{"formula": "orthorhombic ReRh2", "sg": "No. 63", "case": "(010) plane strained biaxially by +2%", "xc": "WC", "density of electronic states g(E) within roughly 0.2 eV on either side of the Fermi level [states/eV per atom]": 0.680}
{"formula": "tetragonal Au4Al3", "sg": "No. 139", "xc": "r2SCAN+SOC", "density of electronic states g(E) within roughly 0.2 eV on either side of the Fermi level [states/eV per atom]": 0.142}